Simulation summary

According to B3LYP-D4/C-PCM with no outer waters, [Rh(NH3)2(H2O)4]³⁺(aq) (singlet state, octahedral geometry) has a Rh–N(NH3) distance of 2.030 angstrom, a shortest Rh–O(water) distance of 2.051 angstrom and a longest Rh–water bond distance of 2.101 angstrom.